First-principles data

PBEsol on HSE06 geometries run on HZO (HfZrO4) (Pc), pair made of magnesium incorporated on the hafnium sublattice and strontium incorporated on the hafnium sublattice, polar orthorhombic phase, Hf and Zr in alternate (001) planes, charge -1, spin 1/2, about C1 symmetry, nucleus: O with 1 O at 1.33 Å, 1 Mg at 2.04 Å, 1 Sr at 2.42 Å and 1 Zr at 2.50 Å, 1.33 Å from the atom with the most spin (remark: this charge is never the stable one; the sign means little, as η is near 1) finished: quadrupole coupling eQVzz/h of ¹⁷O = -14.4 MHz
r2SCAN+rVV10 run on W(110) (clean), gain peak (mostly the antisymmetric C-H stretch of CH3 bonded to C; the lower in wavenumber of 2 such) in the infrared difference spectrum (after less before, reacting groups only, field normal to the surface, 20 cm-1 line width) of the step Ru(dmbd)(CO)3 → Ru(dmbd)(CO)2* + CO* (dmbd = 2,3-dimethylbutadiene), 1.1 nm² cell (remark: not checked against measurements; the product may have lower forms) finished: infrared intensity gained (per cell, as that of one line of the same height) = 6.9 km/mol
r2SCAN+rVV10 run on a-InGaZnO4 (6.9 OH/nm²), band of the Al-O stretch of O bonded to Al, In and Zn (mixed with the Zn-O stretch of O bonded to Al, In and Zn; the higher in wavenumber of 2 such; one mode per cell) at the reacting site after the step O-H* + O-AlCl2* → (O)2AlCl* + HCl (earlier: AlCl3 monomer binds at O-H and loses Cl as HCl), 1.2 nm² cell (remark: not checked against measurements; one small patch, and a learned potential made the glass; other bonds also changed, which the equation doesn't show; the product may have lower forms) finished: infrared intensity (per cell, field normal to the surface) = 54 km/mol
HSE06 ΔSCF on r2SCAN geometries run on bixbyite indium sesquioxide (Ia-3), pair made of gallium incorporated on the indium sublattice and silicon incorporated on the indium sublattice, charge +1, on the In site with 6 O at 2.13 to 2.23 Å, atom: Ga with 5 O at 1.91 to 2.18 Å, part of the defect (remark: such values missed their lab check, which had only other elements) finished: core-level Ga 2p binding-energy shift (relative to Ga on In's site at charge 0) = 0.26 eV
optB88-vdW//rev-vdW-DF2 run on reaction MoCp2Cl2* + H* → MoCpCl2* + CpH* on Mo(110) (remark: the same calculation in rev-vdW-DF2 missed its lab check; the barrier may be far too high, as the path may not begin at the reactant's lowest pose; only an estimate, as no saddle converged; further bonds break past the saddle) finished: activation barrier from the separately adsorbed reactants = 0.96 eV
LAK ΔSCF on r2SCAN geometries run on Mo(110)/a-Al2O3/Mo(110) stack with 6.2 extra O atoms per nm², Al atom (bonded to 3 O at 1.72 to 1.77 Å and 1 C at 1.89 Å; bonded to the added C; 2.8 Å into the amorphous Al2O3 from the electrode's outer plane) at C on O's site (0.9 Å outside the electrode's outer plane) in a stack (remark: atoms' shifts narrowly missed their lab check; one small model of the interface; the stack has a lower, rebuilt form; includes a wider rearrangement of the stack; atoms move off their sites; the frozen core made Al's shifts 12% off in test molecules) finished: core-level Al 2p binding-energy shift (relative to the same atom without the defect) = -1.03 eV
r2SCAN+rVV10 run on RuCp2 adsorbed on bare θ-TaN(0001), ending in Ta, coverage 1.12 per nm², intact (remark: the program warned about an electronic state; partly dissociated, with a bond stretched by over 18%; the surface is metastable, as it has a lower form) finished: deformation energy of the surface = 0.30 eV, deformation energy of the adsorbate = 9.61 eV, interaction energy of the deformed adsorbate and surface = -15.64 eV
DFT-PBEsol run on isolated Pd adatom on Cu(100) (remark: the same calculation in r2SCAN+rVV10 missed its lab check on barriers) finished: hopping diffusion barrier in the easiest direction = 0.762 eV, barrier for exchange with a surface atom = 0.943 eV
r2SCAN+rVV10 run on antipolar orthorhombic (Pbca) Hf0.5Zr0.5O2 with Er on 6.25% of the cation sites and compensating vacancies on 1.56% of the O sites, clamped to the polar phase's (111) plane at -2% biaxial strain, in its own lowest orientation, one quasi-random Hf15Zr15Er2O63 cell (remark: not checked against measurements) finished: shortest edge of the pseudocubic cell = 4.992 Å, middle edge of the pseudocubic cell = 5.058 Å, longest edge of the pseudocubic cell = 5.212 Å
HSE06-D3(BJ)//r2SCAN+rVV10 run on otherwise H-covered InN(000-1), reaction CH3* + H* → CH4(g) (recombinative desorption) at two neighbouring top atoms (N-CH3 and N-H), H on three top atoms in four, 1.30 nm² cell (remark: r2SCAN+rVV10 missed its lab check on barriers; a higher saddle may lie on the way; a spin crossing wasn't calculated; its electronic state is in doubt; the saddle covers only part of the step) finished: activation barrier = 4.05 eV, reverse barrier (from the adsorbed products) = 0.37 eV
PBEsol on r2SCAN geometries run on zirconium diboride (ZrB2) (P6/mmm), palladium diffusing by the vacancy mechanism, on Zr's site, paired with a vacancy of Zr (remark: the same calculation in r2SCAN missed its lab check; may not be converged with the cell's size) finished: activation energy of diffusion at a fixed vacancy concentration = 4.37 eV
optB88-vdW//rev-vdW-DF2 run on IrCl(CO)3(ads) on (Al,Ir)-terminated IrAl(110) with CH3(ads) already present at 5.9 nm⁻², 1.02 nm² cell (remark: the same calculation in rev-vdW-DF2 missed its lab check on clean surfaces; an adsorbed state may be short-lived; it may split as it lands) finished: change in adsorption energy from the clean surface (positive if weaker) = 0.42 eV
transition-state theory with Eckart tunneling on PW6B95-D3(BJ)//ωB97X-D3(BJ) run on gas-phase ligand exchange between Ni(CH2CHCH2)Cp and SiH(CH3)3 to form NiHCp and Si(CH2CHCH2)(CH3)3 (remark: not checked against measurements; part of the path wasn't followed, so the barrier may be higher; needs a change of spin, so may be far slower) finished: log10 of the rate constant in cm³ molecule⁻¹ s⁻¹ (100 °C, singlet path, high-pressure limit) = -31.0, log10 of the rate constant in cm³ molecule⁻¹ s⁻¹ (200 °C, singlet path, high-pressure limit) = -27.6, log10 of the rate constant in cm³ molecule⁻¹ s⁻¹ (300 °C, singlet path, high-pressure limit) = -25.4, log10 of the rate constant in cm³ molecule⁻¹ s⁻¹ (400 °C, singlet path, high-pressure limit) = -23.9
optB88-vdW//rev-vdW-DF2 run on reaction Ni(iPr-dad)2* → Ni(CH3CH(CH3)NCHCHNC(CH3)CH3)(iPr-dad)* + H* on Ni/Si-terminated NiSi(111) precovered with 3.9 Cl per nm², 1.54 nm² cell, iPr-dad: 1,4-diisopropyl-1,4-diazabutadiene (remark: the same calculation in rev-vdW-DF2 missed its lab check on clean surfaces' barriers; the layer rearranges into a higher form than its reference, and a lower one may exist; the search may have missed a lower arrangement of the layer; any barrier to entering the layer is left out) finished: energy of the transition state relative to the gas-phase reactant = -1.11 eV
ωB97M-V/SMD//B3LYP-D4 run on second intermediate in the aqueous cleavage of the Si-B bond of SiF3-BH3⁻ (a cluster model of boron-doped silicon) by HF, 3 further explicit waters, etchant at 1 mol/L, associative path; at this point: adduct finished: Si-B Wiberg bond order (bond to the leaving group) = 0.36, intrinsic atomic orbital charge on the central Si = 1.98 e, intrinsic atomic orbital charge on the leaving B = -0.31 e
PBEsol with a finer k-mesh on r2SCAN+rVV10 geometries run on wurtzite AlN(0001) thin-film capacitor with its top and bottom Al(111) electrodes shorted together, 8 cation planes thick, fcc Al strained to fit the film, abrupt single-domain model, polarized from bottom to top, with one N vacancy in the layer of cation plane 6 from the bottom, one per 58 Å², neutral cell (remark: not checked against measurements; an electrode reconstructed) finished: vacancy formation energy (relative to N2 at 0 K, uncorrected) = 5.15 eV
r2SCAN+rVV10 run on layered hexagonal (held flat) GaN with Mg on 8.33% of the cation sites and Ti on 8.33% of the cation sites, clamped to the wurtzite phase's (0001) plane at -2% biaxial strain, one quasi-random Ga40Mg4Ti4N48 cell (remark: not checked against measurements) finished: energy relative to the wurtzite film = 574.0 meV per formula unit
DD-RSH-CAM run on Si2ON2 (Cmc21), Hf on Si's site (remark: spin-orbit coupling matters here, and is left out; less sure for a partly filled d or f shell; a charge may not be stable; the carriers may be the host's own; the host's gap may be too wide) finished: transition level below conduction band (-2/-3) = 0.25 eV
DFT-HSE06 run on α-quartz silicon dioxide, pair made of hafnium incorporated on the silicon sublattice and sulfur incorporated on the oxygen sublattice, charge +3, spin 1/2, about C1 symmetry, nucleus: S with 1 O at 1.58 Å and 1 Si at 2.34 Å, part of the defect and with the most spin (remark: the isotropic part lacks core polarization) finished: isotropic ³³S hyperfine coupling a = 35.1 MHz, axial ³³S hyperfine coupling b (A∥ = a + 2b) = 80.6 MHz
harmonic transition-state theory on RPBE//rev-vdW-DF2 run on dissociation of adsorbed H2 into 2 adsorbed H on Rh(211) precovered with 2.2 MeCp per nm², 1.78 nm² cell (remark: an adsorbed state may be short-lived; it may split as it lands; no saddle, as the path falls straight to the products) finished: log10 of the forward rate constant in s⁻¹ (200 °C) = 11.5, log10 of the forward rate constant in s⁻¹ (300 °C) = 11.8, log10 of the forward rate constant in s⁻¹ (400 °C) = 11.9
HSE06 (partly with r2SCAN force constants) + T-matrix and Boltzmann transport run on α-Ga2O3 (R-3c), Zn on Ga's site, charge +1, 2 unpaired electrons, no free-carrier scattering, 1e20 defects/cm³ (remark: the same calculation in r2SCAN missed its lab check on dopants that give free carriers; the defect's scattering is probably a little low; leaves out scattering by the defect's spin or reorientation; the change in the bonds probably reaches beyond the atoms calculated) finished: mean phonon-defect scattering rate from the force-constant change alone (1.5 THz) = 3.1 ns⁻¹, mean phonon-defect scattering rate from the force-constant change alone (2 THz) = 12 ns⁻¹, mean phonon-defect scattering rate from the force-constant change alone (3 THz) = 98 ns⁻¹, mean phonon-defect scattering rate from the force-constant change alone (4 THz) = 83 ns⁻¹, mean phonon-defect scattering rate from the force-constant change alone (6 THz) = 84 ns⁻¹, mean phonon-defect scattering rate from the force-constant change alone (8 THz) = 120 ns⁻¹
PBEsol ΔSCF on r2SCAN geometries run on 4H-silicon carbide, pair made of chlorine incorporated on the carbon sublattice and gallium incorporated on the silicon sublattice, 4H polytype, charge -2, on the C site with 4 Si at 1.88 to 1.90 Å and the Si site with 4 C at 1.88 to 1.89 Å, atom: Cl with 3 Si at 2.13 to 2.60 Å and 1 Ga at 2.30 Å, part of the defect (remark: such values missed their lab check, which had only other elements) finished: core-level Cl 2p binding-energy shift (relative to Cl on C's site at charge +3) = -3.07 eV
PBEsol on rescaled r2SCAN geometries run on Ta4N5 (tantalum nitride) (I4/m), H_i diffusion (remark: not checked against measurements) finished: migration barrier for diffusion along [001] (without zero-point energy) = 2.03 eV, migration barrier for diffusion along [001] (with zero-point energy from r2SCAN) = 1.95 eV
DFT-r2SCAN run on palladium silicide (Pd2Si) (P-62m), calcium diffusing by the vacancy mechanism, on Pd's site, paired with a vacancy of Pd (remark: this method missed its lab check) finished: activation energy of diffusion at a fixed vacancy concentration = 0.78 eV
B3LYP-D4/C-PCM run on first transition state in the aqueous cleavage of the Si-O bond of Si(OSiH3)2(O⁻)-OSiH3 (a cluster model of SiO2 in an alkali) by OH⁻, 3 further explicit waters, etchant at 1 mol/L, associative path; at this point: Si-O forms and H transfer (remark: continuum solvation is poor at so high a charge) finished: Si-O distance (bond to the leaving group) = 1.672 Å, magnitude of the imaginary frequency = 193 cm-1, Si-O distance (forming bond) = 2.155 Å, angle between the forming bond and the bond to the leaving group = 80 degrees
PW6B95-D3(BJ)//ωB97X-D3(BJ) run on encounter complex in the gas-phase protolytic reaction of RuF5 with HBr yielding RuBrF4 and HF, quartet (remark: not checked against measurements) finished: enthalpy at 298 K relative to the separated reactants = -74.2 kJ/mol
DFT-r2SCAN run on amorphous 3:1:1 indium-gallium-zinc oxide, Zn atom (bonded to 5 O; to 4 O without the defect; 2.56 Å from the defect) at interstitial H (charge -1; as a hydroxyl; nearest metals Zn at 2.6 Å, In at 2.9 Å, In at 2.9 Å, Ga at 3.0 Å and In at 3.1 Å) (remark: such values missed their lab check; a learned potential made the glass; it may ionize in a larger cell; metals trap two of the electrons, and in HSE06 such forms are almost never as stable as charge +1) finished: quadrupole coupling C_Q of ⁶⁷Zn = -10.3 MHz, field-gradient asymmetry η = 0.30
transition-state theory on RPBE//r2SCAN+rVV10 run on clean silicon (001) 2×1 surface with SB steps of the rebonded type, reaction NH3(g) → NH2* + H* (dissociative adsorption) at the two atoms of the upper terrace's last dimer (bare Si and bare Si), 4.73 nm² cell (remark: r2SCAN+rVV10 missed its lab check on barriers; the steps were kept buckled, though a level form with spins is lower in some methods) finished: log10 of the rate constant of crossing the barrier in s⁻¹ (from the adsorbed state, 1000 °C) = 9.3
r2SCAN with a full core hole run on amorphous 4:1:1 indium-gallium-zinc oxide, O atom (neighbours Ga at 1.88 Å (which has 4 O), Zn at 1.93 Å (4 O), Zn at 2.00 Å (4 O), In at 2.39 Å (6 O)), defect-free, quenched sample 7, 1 eV broadening, energy scale calibrated to ZnO's measured peak (remark: not checked against measurements; a learned potential made the glass) finished: peak cross-section of the O K-edge absorption (1st of 3 peaks) = 1.08 Mb, peak cross-section of the O K-edge absorption (2nd of 3 peaks) = 0.99 Mb, peak cross-section of the O K-edge absorption (3rd of 3 peaks) = 0.38 Mb
DFT-PBEsol run on rutile-type TiO2 with 4 substitutional P and 1 vacancy, both on the Ti sublattice, per 12 formula units, lowest arrangement found, stress-free, space group C2, the ideal rutile cell's axes a ≤ b, single domain at 0 K and fixed strain (remark: the same calculation in r2SCAN+rVV10 missed its lab check; the rutile cell is partly reconstructed; undoped rutile TiO2 comes out much too soft) finished: mean static permittivity = 22.4, static permittivity along a = 21.5, static permittivity along b = 22.7, static permittivity along c = 23.2
DD-RSH-CAM run on bixbyite scandium(III) oxide, tantalum interstitial (remark: a lower state may be missing; an unsure finite-size correction; this method missed its lab check on levels) finished: zero phonon line (electron capture at charge +5) = 3.71 eV, relaxation energy (electron capture at charge +5) = 1.22 eV, mean phonon energy (electron capture at charge +5) = 69 meV, lower bound on the Huang Rhys factor (electron capture at charge +5) = 17.8, classical barrier to nonradiative capture (electron capture at charge +5) = 1.28 eV, emission peak if radiative (electron capture at charge +5) = 2.49 eV
LAK on r2SCAN geometries run on MgZnO2 (Pmc21) with 6.25% of the Zn sites occupied by In (1.3×10²¹ cm⁻³), ordered alloy, periodic array of neutral dopants, at the undoped r2SCAN lattice, no spin-orbit coupling (remark: the same calculation in HSE06 missed its lab check) finished: calculated change in the band gap (undoped host with as many electrons in jellium) = -0.011 eV, rise of the absorption edge (undoped host with as many electrons in jellium) = 1.085 eV, optical effective mass (undoped host with as many electrons in jellium) = 0.504 m_e, unscreened plasma energy (undoped host with as many electrons in jellium) = 1.90 eV